First-principles data

| Formula | System | Functional | Remark | Result |
|---|---|---|---|---|
| reaction H2* → 2 H* on Ni-terminated δ-Ni2Si(100) (axes b < a < c) precovered with 5.7 SiCl per nm² | 1.05 nm² cell | harmonic transition-state theory on r2SCAN+rVV10//rev-vdW-DF2 | the same calculation in rev-vdW-DF2 missed its lab check on clean surfaces' barriers | log10 of the forward rate constant in s⁻¹ at 200 °C 12.4; log10 of the forward rate constant in s⁻¹ at 300 °C 12.5; log10 of the forward rate constant in s⁻¹ at 400 °C 12.6; lg(k_rev/s⁻¹) at 300 °C, site-normalised, unit coverages 10.4; log10 of the reactive sticking probability at 300 °C, assuming no blocking by the layer -0.1 |
| the reaction SiH2N(C(CH3)(NCH3))(CH3)* → SiHN(C(CH3)(NCH3))(CH3)* + H* on Co/Si-terminated CoSi2(110) | - | harmonic transition-state theory on optB88-vdW//rev-vdW-DF2 | the same calculation in rev-vdW-DF2 missed its lab check on barriers | log10 of the forward rate constant in s⁻¹ at 200 °C 11.7; log10 of the forward rate constant in s⁻¹ at 300 °C 12.0; log10 of the forward rate constant in s⁻¹ at 400 °C 12.2; lg(k_rev/s⁻¹) at 300 °C, site-normalised, unit coverages 12.3 |
| the reaction Rh(Me-amd)(CO)2* → Rh(CO)2* + Me-amd* on Rh(111) | Me-amd: N,N'-dimethylacetamidinate | harmonic transition-state theory on r2SCAN+rVV10//rev-vdW-DF2 | the same calculation in rev-vdW-DF2 missed its lab check on barriers; a ligand is bound by another atom than usual; the slab's lower magnetic state isn't used | log10 of the forward rate constant in s⁻¹ at 200 °C 9.4; log10 of the forward rate constant in s⁻¹ at 300 °C 9.9; log10 of the forward rate constant in s⁻¹ at 400 °C 10.3; lg(k_rev/s⁻¹) at 300 °C, site-normalised, unit coverages 8.7 |
| CHCCHC* + CH* formation from CHCHCCHC* on the (210) plane of HfSi with a terminating Si layer (unit cell edges b < c < a) | - | harmonic transition-state theory on r2SCAN+rVV10//rev-vdW-DF2 | the same calculation in rev-vdW-DF2 missed its lab check on barriers | log10 of the forward rate constant in s⁻¹ at 200 °C -3.8; log10 of the forward rate constant in s⁻¹ at 300 °C -0.7; log10 of the forward rate constant in s⁻¹ at 400 °C 1.4; lg(k_rev/s⁻¹) at 300 °C, site-normalised, unit coverages 4.4 |
| elementary step (CH3)2NNH2* → N(CH3)2* + NH2* over Mo(110) at an (EtCp) precoverage of 2.3 per nm² | 1.75 nm² cell | harmonic transition-state theory on optB88-vdW//rev-vdW-DF2 | the same calculation in rev-vdW-DF2 missed its lab check on clean surfaces' barriers; may be too fast, as any rise to the separated fragments isn't counted | log10 of the forward rate constant in s⁻¹ at 200 °C 8.8; log10 of the forward rate constant in s⁻¹ at 300 °C 9.4; log10 of the forward rate constant in s⁻¹ at 400 °C 9.9 |
| CF3CHCHC(CF3)O(ads) → CF3CCHC(CF3)O(ads) + H(ads) on Al/Cu-terminated θ-CuAl2(101) | - | harmonic transition-state theory on rev-vdW-DF2 | this method missed its lab check on barriers; the surface itself rearranges | log10 of the forward rate constant in s⁻¹ at 200 °C 0.6; log10 of the forward rate constant in s⁻¹ at 300 °C 2.8; log10 of the forward rate constant in s⁻¹ at 400 °C 4.4 |
| dissociation of TaBr5* into TaBr4* and Br* on the Al-terminated Al3Ta(110) surface precovered with 17.2 Al atoms/nm² | 1.4 nm² cell | harmonic transition-state theory on rev-vdW-DF2 | this method missed its lab check on clean surfaces' barriers; the saddle has no imaginary mode on a rigid slab; may be too fast, as any rise to the separated fragments isn't counted | log10 of the forward rate constant in s⁻¹ at 200 °C 9.9; log10 of the forward rate constant in s⁻¹ at 300 °C 10.2; log10 of the forward rate constant in s⁻¹ at 400 °C 10.5; common logarithm of the reaction probability per molecule striking the surface from the gas at 300 °C 0.0 |
| reaction Ir(MeCp)(cod)* → Ir(cyclo[C(CH2)CHCHCHCH])(cod)* + H* on Ir(111) precovered with 5.6 CO per nm² | 1.61 nm² cell, cod: 1,5-cyclooctadiene | harmonic transition-state theory on rev-vdW-DF2 | this method missed its lab check on clean surfaces' barriers; may be too fast, as any rise to the separated fragments isn't counted | log10 of the forward rate constant in s⁻¹ at 200 °C 6.6; log10 of the forward rate constant in s⁻¹ at 300 °C 7.7; log10 of the forward rate constant in s⁻¹ at 400 °C 8.5 |
| reaction Ru(cyclo[CH2CHCHCHCHCH])(CO)3* → Ru(CO)3* + cyclo[CH2CHCHCHCHCH]* on Ru/Si-terminated CsCl-type RuSi(110) | - | harmonic transition-state theory on r2SCAN+rVV10//rev-vdW-DF2 | the same calculation in rev-vdW-DF2 missed its lab check on barriers; an adsorbate's ring lies on the surface, and has nearly left its metal; only an estimate, as no saddle converged | log10 of the forward rate constant in s⁻¹ at 200 °C 8.3; log10 of the forward rate constant in s⁻¹ at 300 °C 9.2; log10 of the forward rate constant in s⁻¹ at 400 °C 9.8 |
| step NiCl* → Ni* + Cl* on the Si-terminated NiSi2(111) surface with a Ni precoverage of 15.6 nm⁻² | 1.15 nm² cell | harmonic transition-state theory on optB88-vdW//rev-vdW-DF2 | the same calculation in rev-vdW-DF2 missed its lab check on clean surfaces' barriers; the saddle has no imaginary mode on a rigid slab | log10 of the forward rate constant in s⁻¹ at 200 °C 5.0; log10 of the forward rate constant in s⁻¹ at 300 °C 6.3; log10 of the forward rate constant in s⁻¹ at 400 °C 7.3; lg(k_rev/s⁻¹) at 300 °C, site-normalised, unit coverages 11.9 |
| AlH(CH3)2(ads) → Al(CH3)2(ads) + H(ads) on Me-amd-precovered (2.5 nm⁻²) Al/Sc-terminated Al3Sc(111) | 2.03 nm² cell, Me-amd: N,N'-dimethylacetamidinate | harmonic transition-state theory on rev-vdW-DF2 | this method missed its lab check on clean surfaces' barriers | log10 of the forward rate constant in s⁻¹ at 200 °C 12.6; log10 of the forward rate constant in s⁻¹ at 300 °C 12.7; log10 of the forward rate constant in s⁻¹ at 400 °C 12.7; lg(k_rev/s⁻¹) at 300 °C, site-normalised, unit coverages 10.1; log10 of the reactive sticking probability at 300 °C, assuming no blocking by the layer 0.0 |
| reaction TiCpCl3* → Ti(cyclo[CCHCHCHCH])Cl3* + H* on Al-terminated Al3Ti(110) precovered with 5.0 C2H5 per nm² | 1.4 nm² cell | harmonic transition-state theory on r2SCAN+rVV10//rev-vdW-DF2 | the same calculation in rev-vdW-DF2 missed its lab check on clean surfaces' barriers; the layer rearranges into a higher form than its reference, and a lower one may exist; may be too fast, as any rise to the separated fragments isn't counted | log10 of the forward rate constant in s⁻¹ at 200 °C -10.6; log10 of the forward rate constant in s⁻¹ at 300 °C -6.6; log10 of the forward rate constant in s⁻¹ at 400 °C -3.8; log10 of the reactive sticking probability at 300 °C, assuming no blocking by the layer -19.9 |
| reaction Si3H8* + Cl* → SiH3SiH2SiH2* + HCl* on Si-terminated PtSi(011) (axes b < a < c) precovered with 6.3 Cl per nm² | 1.58 nm² cell | harmonic transition-state theory on optB88-vdW//rev-vdW-DF2 | the same calculation in rev-vdW-DF2 missed its lab check on clean surfaces' barriers; the layer rearranges into a higher form than its reference, and a lower one may exist | log10 k_fwd (s⁻¹ per site, unit coverages) at 200 °C -7.2; log10 k_fwd (s⁻¹ per site, unit coverages) at 300 °C -4.0; log10 k_fwd (s⁻¹ per site, unit coverages) at 400 °C -1.7 |
| the reaction SiH3N(CH3)2* → N(CH3)2* + SiH3* on Si-terminated tetragonal MoSi2(112) precovered with 4.0 N(CH3)2 per nm² | 1.24 nm² cell | harmonic transition-state theory on rev-vdW-DF2 | this method missed its lab check on clean surfaces' barriers; the surface itself rearranges; DFT didn't follow the whole path; may be too fast, as any rise to the separated fragments isn't counted | log10 of the forward rate constant in s⁻¹ at 200 °C -7.8; log10 of the forward rate constant in s⁻¹ at 300 °C -4.7; log10 of the forward rate constant in s⁻¹ at 400 °C -2.6; log10 of the reactive sticking probability at 300 °C, assuming no blocking by the layer -18.1 |
| MoO2Cl2* → MoOCl2* + O* on I-precovered, Si-terminated Mo3Si(110) (5.9 I/nm²) | 1.35 nm² cell | harmonic transition-state theory on RPBE//rev-vdW-DF2 | the barrier may be far too high, as the path may not begin at the reactant's lowest pose; the saddle has no imaginary mode on a rigid slab; the layer rearranges into a higher form than its reference, and a lower one may exist; may be too fast, as any rise to the separated fragments isn't counted; the reactant is unbound in this method, so this means little | log10 of the forward rate constant in s⁻¹ at 200 °C 2.0; log10 of the forward rate constant in s⁻¹ at 300 °C 3.8; log10 of the forward rate constant in s⁻¹ at 400 °C 5.1 |
| reaction Zr(CH3)* → Zr* + CH3* on Al-terminated D023-ZrAl3(110) | - | harmonic transition-state theory on r2SCAN+rVV10//rev-vdW-DF2 | the same calculation in rev-vdW-DF2 missed its lab check on barriers; the saddle has no imaginary mode on a rigid slab | log10 of the forward rate constant in s⁻¹ at 200 °C 0.4; log10 of the forward rate constant in s⁻¹ at 300 °C 2.2; log10 of the forward rate constant in s⁻¹ at 400 °C 3.4; lg(k_rev/s⁻¹) at 300 °C, site-normalised, unit coverages 7.2 |
| the reaction CH3CH2OH* → CH3CHOH* + H* on Ru(0001) precovered with 11.8 F per nm² | 1.02 nm² cell | harmonic transition-state theory on r2SCAN+rVV10//rev-vdW-DF2 | the same calculation in rev-vdW-DF2 missed its lab check on clean surfaces' barriers | log10 of the forward rate constant in s⁻¹ at 200 °C -3.6; log10 of the forward rate constant in s⁻¹ at 300 °C -0.8; log10 of the forward rate constant in s⁻¹ at 400 °C 1.2 |
| SiH3N(CH3)2* → N(CH3)2* + SiH3* over RhSi(011) in the MnP structure type (b < a < c), Si-terminated, carrying 12.6 Si/nm² | 1.58 nm² cell | harmonic transition-state theory on RPBE//rev-vdW-DF2 | the surface itself rearranges; the search may have missed a lower arrangement of the layer; DFT didn't follow the whole path; the reactant is unbound in this method, so this means little | log10 of the forward rate constant in s⁻¹ at 200 °C 8.1; log10 of the forward rate constant in s⁻¹ at 300 °C 8.8; log10 of the forward rate constant in s⁻¹ at 400 °C 9.4 |
| decomposition of surface-bound CFO to surface-bound CF and oxygen adatom on Pt(111) | - | harmonic transition-state theory on rev-vdW-DF2 | this method missed its lab check on barriers | log10 of the forward rate constant in s⁻¹ at 200 °C -11.9; log10 of the forward rate constant in s⁻¹ at 300 °C -7.8; log10 of the forward rate constant in s⁻¹ at 400 °C -4.9; lg(k_rev/s⁻¹) at 300 °C, site-normalised, unit coverages -2.6 |
| reaction Al(CH3)2Cl* → Al(CH3)Cl* + CH3* on Al/Ni-terminated NiAl(110) precovered with 1.2 iPr-amd per nm² | 1.64 nm² cell, iPr-amd: N,N'-diisopropylacetamidinate | harmonic transition-state theory on RPBE//rev-vdW-DF2 | the barrier may be too high, as the path starts above the reactants' lowest state; the saddle has no imaginary mode on a rigid slab; may be too fast, as any rise to the separated fragments isn't counted; the reactant is unbound in this method, so this means little | log10 of the forward rate constant in s⁻¹ at 200 °C 7.8; log10 of the forward rate constant in s⁻¹ at 300 °C 8.6; log10 of the forward rate constant in s⁻¹ at 400 °C 9.2 |
| the reaction Al(CH3)2(Cp)* → Al(CH3)2* + (Cp)* on Al/Rh-terminated RhAl(110) | - | harmonic transition-state theory on optB88-vdW//rev-vdW-DF2 | the same calculation in rev-vdW-DF2 missed its lab check on barriers; an adsorbate's ring lies on the surface, and has nearly left its metal; only an estimate, as no saddle converged | log10 of the forward rate constant in s⁻¹ at 200 °C 12.1; log10 of the forward rate constant in s⁻¹ at 300 °C 12.4; log10 of the forward rate constant in s⁻¹ at 400 °C 12.6 |
| reaction IrCl3* → IrCl2* + Cl* on Si-terminated IrSi(011) (axes b < a < c) precovered with 8.3 I per nm² | 1.57 nm² cell | harmonic transition-state theory on optB88-vdW//rev-vdW-DF2 | the same calculation in rev-vdW-DF2 missed its lab check on clean surfaces' barriers; the layer rearranges into a higher form than its reference, and a lower one may exist; it may split as it lands; only an estimate, as no saddle converged; may be too fast, as any rise to the separated fragments isn't counted | log10 of the forward rate constant in s⁻¹ at 200 °C 10.2; log10 of the forward rate constant in s⁻¹ at 300 °C 10.6; log10 of the forward rate constant in s⁻¹ at 400 °C 10.9 |
| the reaction SiH2Cl2* → SiH2Cl* + Cl* on Ni/Si-terminated NiSi(111) precovered with 1.9 Me-amd per nm² | 1.54 nm² cell, Me-amd: N,N'-dimethylacetamidinate | harmonic transition-state theory on rev-vdW-DF2 | this method missed its lab check on clean surfaces' barriers; an adsorbed state may be short-lived; the search may have missed a lower arrangement of the layer; getting through the layer probably has a higher barrier; an earlier saddle may be higher | log10 of the forward rate constant in s⁻¹ at 200 °C 12.1; log10 of the forward rate constant in s⁻¹ at 300 °C 11.9; log10 of the forward rate constant in s⁻¹ at 400 °C 11.8 |
| adsorbed CH2NH splitting into adsorbed CH2 and NH on the η2-CuAl(001) slab (Al/Cu-terminated, axes b < c < a) | - | harmonic transition-state theory on rev-vdW-DF2 | this method missed its lab check on barriers | log10 of the forward rate constant in s⁻¹ at 200 °C -2.8; log10 of the forward rate constant in s⁻¹ at 300 °C 0.2; log10 of the forward rate constant in s⁻¹ at 400 °C 2.3; lg(k_rev/s⁻¹) at 300 °C, site-normalised, unit coverages -0.5; common logarithm of the reaction probability per molecule striking the surface from the gas at 300 °C 0.0 |